| Compound | Symmetry | Case | Functional | Remark | E_surf [J m⁻²] |
|---|---|---|---|---|---|
| AgAl | P21/m | (001) surface, 19.9 Å film | HSE06 | doubtful: it includes the strain energy of another functional's geometry | 0.93 |